Relaxed structures from a DFT study of the etch step CF4(g) → CF3 (on 1 Ge) + F (on 1 Ge) (CF4 breaking its C-F bond) on bare Ge(100), with buckled dimers (p(2×2))

They can include metastable forms and reference structures, such as a clean host or a free molecule. Learned potentials proposed many of the starting structures, and made any amorphous part.

A slab (CF4Ge56H16), relaxed in r2SCAN+rVV10 with the first 32 atoms held:
77
Lattice="11.3135 0 0 0 11.3135 0 0 0 27.5" pbc="T T F"
H 3.683 0.842 6.007
H 9.322 0.855 6
H 4.815 1.974 6.007
H 10.459 1.992 6
H 0.855 3.665 6
H 6.498 3.683 6.007
H 1.992 4.802 6
H 7.63 4.815 6.007
H 3.665 6.511 6
H 9.34 6.498 6.007
H 4.802 7.649 6
H 10.472 7.63 6.007
H 0.842 9.34 6.007
H 6.511 9.322 6
H 1.974 10.472 6.007
H 7.649 10.459 6
Ge 2.828 0 6.938
Ge 8.485 0 6.938
Ge 0 2.828 6.938
Ge 5.657 2.828 6.938
Ge 2.828 5.657 6.938
Ge 8.485 5.657 6.938
Ge 0 8.485 6.938
Ge 5.657 8.485 6.938
Ge 1.414 1.414 8.352
Ge 7.071 1.414 8.352
Ge 4.243 4.243 8.352
Ge 9.899 4.243 8.352
Ge 1.414 7.071 8.352
Ge 7.071 7.071 8.352
Ge 4.243 9.899 8.352
Ge 9.899 9.899 8.352
Ge 11.31 0.003 9.766
Ge 8.521 2.793 9.76
Ge 2.789 2.869 9.755
Ge 0.011 5.649 9.757
Ge 5.641 5.672 9.761
Ge 2.872 8.44 9.766
Ge 8.445 8.525 9.755
Ge 5.665 11.303 9.756
Ge 4.222 1.431 11.076
Ge 7.083 4.229 11.083
Ge 9.881 7.09 11.077
Ge 1.44 9.872 11.101
Ge 9.916 1.398 11.252
Ge 1.405 4.27 11.25
Ge 4.261 7.054 11.277
Ge 7.044 9.909 11.25
Ge 5.615 2.855 12.449
Ge 8.457 5.697 12.447
Ge 2.829 0.012 12.482
Ge 11.298 8.485 12.485
Ge 0.024 2.818 12.694
Ge 2.827 5.646 12.733
Ge 5.667 8.489 12.734
Ge 8.496 11.291 12.694
Ge 7.011 1.475 13.977
Ge 9.843 4.308 13.975
Ge 1.564 1.452 14.077
Ge 4.217 4.079 14.057
Ge 7.233 7.096 14.056
Ge 1.457 7.231 14.073
Ge 9.858 9.752 14.081
Ge 4.086 9.863 14.071
Ge 4.884 0.703 14.887
Ge 10.616 6.435 14.884
Ge 0.686 10.626 14.851
Ge 6.13 5.184 15.147
Ge 7.91 3.408 15.172
Ge 3.234 2.435 15.707
Ge 8.875 8.079 15.709
Ge 2.382 8.936 15.684
F 5.783 5.534 16.835
F 9.434 1.828 16.919
C 8.496 2.805 17.01
F 7.476 2.301 17.73
F 9.043 3.803 17.728
